{"formula": "cubic Ca1 Pt1 Si1", "sg": "P213", "case": "(100) facet", "xc": "r2SCAN", "surface energy [J/m^2]": 1.35}
{"formula": "hexagonal N2 Pb1 Y3", "sg": "P63/mmc", "xc": "r2SCAN", "elongation of the Wulff polyhedron": 1.41, "equilibrium morphology flatness": 1, "Wulff area fraction of the main facet family [%]": 47, "area-weighted mean surface energy from the Wulff construction [J/m^2]": 1.25, "formation energy of a 5 nm nanoparticle [eV/atom]": -1.322, "sphericity of the Wulff shape": 0.93}
{"formula": "tetragonal Hg2 Se4 Sn1", "sg": "I-4", "case": "(001) facet", "xc": "the study of adsorption in HSE06 (starting from r2SCAN+rVV10's structures)", "remark": "at this coverage", "hydrogen adsorption energy calculated with the HSE06 hybrid functional [eV]": 0.60}
{"formula": "Y2S", "sg": "R-3m", "xc": "r2SCAN", "cell volume per atom [A^3/atom]": 26.0}
{"formula": "orthorhombic Ca1 Ge1 O3", "sg": "Cmcm", "case": "(130) facet", "xc": "band alignment in G0W0 (on r2SCAN's bands)", "IP (G0W0) [eV]": 6.51, "G0W0 electron affinity of the most stable surface [eV]": 1.18}
{"formula": "monoclinic Hf2 N2 Ti1", "sg": "C2/m", "case": "(010) facet", "xc": "RPBE", "hydrogen adsorption energy calculated with the RPBE functional [eV]": -0.805}
{"formula": "orthorhombic Mn2 Ni1 P2 V1", "sg": "Pmc21", "xc": "r2SCAN", "bulk modulus B_0 [GPa]": 118}
{"formula": "BeGeN2", "sg": "C222", "xc": "r2SCAN", "shear modulus G [GPa]": 156, "elastic modulus (E) [GPa]": 375}
{"formula": "orthorhombic Cd1 Mg1 Se2", "sg": "Pna21", "xc": "r2SCAN", "cell volume per atom [A^3/atom]": 27.5}
{"formula": "rhombohedral As1 N3 Th3", "sg": "R3m", "xc": "r2SCAN+rVV10", "bulk modulus B_0 [GPa]": 134}
{"formula": "monoclinic Bi1 Cs1 S4 Si1", "sg": "P21/c", "xc": "G0W0 with spin-orbit coupling", "calculated band-gap energy [eV]": 3.20}
{"formula": "Mn3Fe9Co", "sg": "P1", "xc": "r2SCAN", "net magnetic moment μ [μB per atom]": 2.20}
{"formula": "orthorhombic Ba4 O10 Sn3", "sg": "Cmce", "xc": "evGW0 from r2SCAN", "minimum vertical QP gap in eigenvalue-only self-consistent GW with fixed W (evGW0) [eV]": 5.52}
{"formula": "trigonal O48 Pt7 Sn1 Sr8 Te8", "sg": "P312", "xc": "r2SCANh", "calculated band-gap energy [eV]": 3.75}
{"formula": "Zr2NbB6", "sg": "P6/mmm", "xc": "the RPA on formation and cohesion (on r2SCAN's orbitals)", "E_coh (RPA) [eV/atom]": 6.78}
{"formula": "cubic Rb3 S3 Sb1", "sg": "P213", "case": "neutral S vacancy defect (v_S), μ_S at the S-rich limit", "xc": "r2SCAN", "formation enthalpy [eV]": 2.41}
{"formula": "trigonal S1 Se1 W1", "sg": "P-3m1", "xc": "optB86b-vdW", "formation enthalpy [eV/atom]": -0.71}
{"formula": "Sr2Te", "sg": "R-3m", "xc": "vdW-DF3-opt2", "cell volume per atom [A^3/atom]": 43.8}
{"formula": "cubic C1 N7 Ti8", "sg": "Fm-3m", "xc": "r2SCAN", "shear modulus G [GPa]": 205, "elastic modulus (E) [GPa]": 498}
{"formula": "rhombohedral Cl1 I1 Na2", "sg": "R-3m", "xc": "r2SCAN", "shear modulus G [GPa]": 13, "elastic modulus (E) [GPa]": 31}
{"formula": "trigonal C4 Ga2 S1 V6", "sg": "P3m1", "case": "non-spin-polarized", "xc": "r2SCAN", "calculated density [g/cc]": 6.05, "atomization energy per atom [eV/atom]": 5.75, "total DOS at the Fermi energy [per eV per atom]": 0.50}
{"formula": "rhombohedral Ag1 Al2 Y1", "sg": "R-3m", "xc": "r2SCAN", "shear modulus G [GPa]": 53, "elastic modulus (E) [GPa]": 134}
{"formula": "wurtzite LiCl", "xc": "the study of doping limits (r2SCAN+rVV10, against HSE06's band edges)", "E_CBM − E_pin for n-type doping [eV]": 0.47, "p-type doping limit above the VBM [eV]": 0.63}
{"formula": "monoclinic Ag5 Cd1 Li6", "sg": "C2/m", "xc": "r2SCAN", "calculated density [g/cc]": 6.01, "ΔE vs. competing phases [meV atom⁻¹]": 10, "atomization energy per atom [eV/atom]": 2.25, "total DOS at the Fermi energy [per eV per atom]": 0.29}
{"formula": "tetragonal Hf2 Hg1 Mo1", "sg": "P4/mmm", "xc": "r2SCAN", "cell volume per atom [A^3/atom]": 19.6}
{"formula": "tetragonal Cd1 Mg1 S2", "sg": "P-4m2", "xc": "HSE06", "calculated E_g (direct) [eV]": 3.15, "calculated E_g^SOC [eV]": 3.12}
{"formula": "monoclinic Nb1 O6 Sr2 Y1", "sg": "P21/c", "xc": "r2SCAN", "shear modulus G [GPa]": 78, "elastic modulus (E) [GPa]": 198}
{"formula": "Y2Ir2Al", "sg": "Immm", "case": "(001) surface", "xc": "r2SCAN", "vacuum work function [eV]": 2.61}
{"formula": "Ac2SnTe", "sg": "I41/amd", "case": "(100) surface", "xc": "r2SCAN+rVV10", "vacuum work function [eV]": 3.38}
{"formula": "monoclinic Ba7 Lu1 O48 Ta16", "sg": "Cm", "xc": "B3LYP", "cell volume per atom [A^3/atom]": 15.7}
{"formula": "tetragonal In2 Se4 Zn1", "sg": "I-4", "xc": "r2SCAN+rVV10", "bulk modulus B_0 [GPa]": 38}
{"formula": "trigonal Mg2 N2 Sr1", "sg": "P-3m1", "case": "O-for-N substitution (O_N)", "xc": "a hydrogen-like model (on r2SCAN's band mass)", "remark": "a hydrogen-like estimate", "donor depth below E_c [eV]": 0.01, "depth ΔE of the deepest defect level from the closer of E_c and E_v [eV]": 0.01}